Within HSEsol, the (100) surface of CdZn2SeTe2 (space group I-4m2) (10.7 Å film) is found to have a calculated band gap of 2.00 eV.

A neutral antimony vacancy (site 1 of 2) in ordered AlAs₀.₅Sb₀.₅ (space group P3m1) (32-atom supercell) was studied in rev-vdW-DF2 (remark: doubtful), where its net spin moment of the cell equals 0.445 μB and its largest spin moment on one atom equals 0.049 μB.

Within r2SCAN, Ni₇Si (space group Fm3̄m) (remark: doubtful: the average over energy may be far from the value at the Fermi level itself, and can even change the other way) is found to have a spin polarisation near the Fermi level of -57.81 %.

Within MACE-MPA-0 (machine-learned potential), tin replacing ruthenium in B20 RuGe (site fraction 1/16) is found to have a substitution energy of 1.69 eV.

The (010) surface of HfIrAl2 (space group Cmcm) (4.8 Å film) was studied in rev-vdW-DF2, where its calculated band gap equals 0.00 eV.

Within PBEsol, NiHfY (space group P4/nmm) is found to have a density of states within about 0.4 eV of the Fermi level of 0.885 states/eV per atom.

A neutral arsenic vacancy in GaAsS₃Se (space group P1) (36-atom supercell) was studied in r2SCAN, where its net spin moment of the cell equals 1 μB and its largest spin moment on one atom equals 0.243 μB.

A (100) slab of Sn₂In₄Au₃ (space group I4̄m2) (7.0 Å slab) was studied in vdW-DF (remark: doubtful), where its density of states within about 0.2 eV of the Fermi level equals 0.502 states/eV per atom.